Formula, Space group, Case, Functional, Remark, Result
amorphous oxide with a metal composition of In:Ga:Zn = 10:1:1, -, "O atom (bonded to 4 In at 2.16 to 2.23 Å) (the lower in coupling of 2 such), defect-free quenched configuration #2", LAK on r2SCAN geometries, "such values missed their lab check; a learned potential made the glass; the sign means little, as η is near 1", ¹⁷O NMR quadrupolar coupling parameter C_Q -1.07 MHz
Ru(0001) (clean surface), -, "tricarbonyl(trimethylenemethane)ruthenium adsorbed on a full inhibitor layer of thiophene (bound by thiophene → C4H4S*; 2.5 per nm²), slab cell with a surface area of 1.57 nm²", optB88-vdW//r2SCAN+rVV10, not checked against measurements, "adsorption energy for molecular (undissociated) adsorption, negative if favorable -0.90 eV"
an extra Ti atom in amorphous TaN, -, "relaxed from the largest voids, mean over sites", r2SCAN, not checked against measurements; a learned potential made the glass, solution energy relative to bulk Ti -1.06 eV
La3Pt4Zn4, Immm, "r2SCAN structure, axes a < b < c", r2SCAN with spin–orbit coupling, -, mean Fermi velocity vF 4.26 ×10⁵ m/s
vapor-phase exchange reaction of InCl₃ with SiH₃N(CH₃)₂ yielding In(N(CH₃)₂)Cl₂ and SiH₃Cl, -, -, collision-limit rate theory on ωB97M-V//ωB97X-D3(BJ), "not checked against measurements; no saddle was found, and the real rate may be far lower; the pair may be trapped as a complex", log₁₀ of an upper limit to the reaction efficiency per collision at 100 °C in the high-pressure limit -6.9; log₁₀ of an upper limit to the reaction efficiency per collision at 200 °C in the high-pressure limit -5.6; log₁₀ of an upper limit to the reaction efficiency per collision at 300 °C in the high-pressure limit -4.7; log₁₀ of an upper limit to the reaction efficiency per collision at 400 °C in the high-pressure limit -4.1
Mo (molybdenum), "Im3̄m, no. 229", "substitutional Al-Al pair on Mo sites, cell with 108 lattice sites, actual separation 3.15 Å, nominal site separation 3.15 Å, 4 mutual host neighbours", PBEsol on rescaled r2SCAN geometries, the same calculation in r2SCAN missed its lab check on indium's pairs in Cu and Ag, pair binding energy (positive when binding is favorable) -0.197 eV
"Hf₀.₅Zr₀.₅O₂, tetragonal, S.G. P42/nmc, 6.25% of cation sites occupied by Ti", -, "zero stress, one Hf₁₅Zr₁₅Ti₂O₆₄ special quasirandom structure (SQS)", r2SCAN+rVV10, "not checked against measurements; the cell is held, and may deform if free", direction-averaged optical permittivity 4.99
L12 Pt3Zn, Pm-3m, -, r2SCAN+rVV10//rev-vdW-DF2, not checked against measurements, enthalpy of formation at 298 K (harmonic approximation) -0.360 eV per atom
[Zn(HS)(H₂O)₄]+ in water, -, "distorted trigonal bipyramidal, singlet; ligand, in any protonation state: sulfide", ωB97M-V/SMD//B3LYP-D4 with no outer waters, -, Wiberg bond order from Zn to HS 0.39; smallest Wiberg bond order among the Zn–OH2 bonds 0.08; WBI_max(Zn–OH₂) 0.11
fluorine-doped silicate glass (SiOF) with 7 at% F (Si₃₆F₈O₆₈ supercell), -, "reaction Si-O + HF → Si-F + H-O of one molecule with one Si-O bond, with the unreacted molecule near a typical 1.63 Å bond between the Si to be attacked (4 O neighbors) and the leaving O (2 Si neighbors, bond angle 130°)", r2SCAN+rVV10, the glass is a bond-switching model, Si–O distance (attacked atom to leaving atom) 1.62 Å; Si–F distance (attacked atom to the molecule's F) 3.42 Å; distance d(F–H) between the molecule's F and the H being transferred 0.97 Å; r(leaving O···transferred H) 2.92 Å
aqueous half-reaction [Fe(C5H7O2)(H2O)4]²⁺ + e⁻ ⇌ [Fe(C5H7O2)(H2O)4]⁺, -, "ligand, in any protonation state: acetylacetonate", PBE0-D3(BJ)/SMD//B3LYP-D4 with 12 explicit outer waters, the method's mean absolute error on like measurements is 0.19 V, standard electrode potential vs SHE 0.62 V
the reactant complex of the gas-phase ligand exchange Nb((CH3)3CN)(N(CH3)2)3 + Al(CH3)3 → Nb((CH3)3CN)(N(CH3)2)2(CH3) + Al(N(CH3)2)(CH3)2, -, singlet, PBE0-D3(BJ)//ωB97X-D3(BJ), not checked against measurements, H − H(separated reactants) at 298 K -101.1 kJ/mol
"Mo adatom on freestanding pristine 1H-MoS₂ monolayer, biaxially stretched by 6%", -, -, RPBE on r2SCAN+rVV10 geometries, not checked against measurements; may not be converged; a trap on the path costs more to leave; assumes that the spin changes freely, "Eb for penetration through the sheet, from the landing site 0.00 eV"
a shorted capacitor of wurtzite AlN (0001) between Nb-ended NbN(111) electrodes, -, "8 cation planes thick, rock-salt NbN strained to fit the film, abrupt single-domain model, at the interface that the polarization points toward", r2SCAN+rVV10, not checked against measurements; an electrode reconstructed, "number of contacts from film Al to electrode Nb, normalized by interface area 36.0 per nm²; shortest Al(film)–Nb(electrode) distance 2.90 Å; mean interfacial bond length between film Al and electrode Nb 2.90 Å"
gas-phase ion-pair formation e⁻ + GaMe2(GeH3) → GaMe2⁺ + GeH3⁻ + e⁻, -, -, CCSD(T)//ωB97X-D3(BJ), not checked against measurements, 0 K thermochemical limit for the reaction 7.28 eV
O vacancy with 2 N replacing 2 neighboring O near the a-SiO₂/a-InGaZnO₄ interface (model 2), -, "6.6 Å deep in a-InGaZnO₄, measured from interface 1", HSE06, one site in one model; a nearby site is lower; a lower state of another sort isn't counted; a lower structure may be missing; includes a wider rearrangement of the stack; an unsure charge correction; not checked against measurements, "reaction energy for passivation with N₂ and O₂ molecules as sources and sinks of atoms (negative if exothermic), EF at mid-gap of amorphous InGaZnO₄ 3.44 eV"
the reactant complex of the gas-phase reaction HfI4 + Si(OH)2(OSiH3)2 → Hf(OSi(OH)(OSiH3)2)I3 + HI, -, singlet; second reactant: a molecular model of a geminal silanol; surface modeled: silica, PBE0-D3(BJ)//ωB97X-D3(BJ), not checked against measurements, H − H(separated reactants) at 298 K -84.1 kJ/mol
HfF₄(100) with a single HfF₄ unit added, -, "reaction Hf(hfac)3* + F* + Hhfac(g) → Hf(hfac)4* + HF(g) at the added Hf atom (originally bonded to 6 F), A = 1.52 nm² per surface cell", r2SCAN+rVV10, not checked against measurements; a state may be metastable; crowded by its periodic images, reaction energy of ligand uptake 0.20 eV
electron-induced dipolar dissociation of gaseous B(SiH₃)Cl₂ into Cl⁻ and B(SiH₃)Cl⁺, -, -, PBE0-D3(BJ)//ωB97X-D3(BJ), not checked against measurements, 0 K thermochemical limit for the reaction 8.48 eV
amorphous SiO₂ with 4.1 OH/nm², -, "reaction OH* + HCOOH → O2CH* + H2O, slab cell with a surface area of 1.45 nm²", rev-vdW-DF2//r2SCAN+rVV10, not checked against measurements; one patch of a glass that a learned potential made; other bonds change too; the slab has a lower form, "reaction energy from the separated reactants to the adsorbed products -0.40 eV; overall energy change of reaction from isolated reactants to isolated products 0.12 eV; byproduct desorption energy, E_des 0.52 eV"
MgO (magnesia), -, "interstitial H atom, charge 0, spin 1/2, about Td symmetry, nucleus: Mg with 1 H at 1.87 Å and 6 O at 2.08 to 2.19 Å, 1.87 Å from the atom with the most spin, mean of 4 alike", r2SCAN on HSE06 geometries, this charge is never the stable one, ²⁵Mg NQCC -1.53 MHz; spin-up minus spin-down electron count in the atom's Voronoi cell -0.001 electrons
SnO2 (P42/mnm) with As on 4.17% of the Sn sites (1.1×10²¹ cm⁻³), -, "periodic array of neutral dopants, at the undoped r2SCAN lattice", r2SCAN, not checked against measurements, average linear lattice expansion if the cell were free to relax -0.111 %; fractional change in the c lattice constant if the supercell were relaxed -0.131 %; lattice strain perpendicular to the c axis upon cell relaxation -0.101 %; lattice strain Δa/a0 normalised by the number of dopant atoms per unit volume -0.97 Å^3; calculated bandgap variation arising from impurity-induced lattice strain alone 0.040 eV
clean (110) surface of GaSb, -, "reaction Te (adatom) + Sb (top layer) → Te (top layer) + Sb (adatom) (an adatom's exchange into the top layer), lateral cell area of 1.58 nm²", r2SCAN+rVV10, not checked against measurements, ΔE_rxn 0.13 eV
the aqueous equilibrium [SiF3(OH)(H2O)] + HF ⇌ [SiF4(H2O)2], -, -, ωB97M-V/C-PCM//B3LYP-D4 with no outer waters, "not checked against measurements, and ωB97M-V/SMD's mean absolute error on binding constants is 8.1 log units", log K at 25 °C 3.8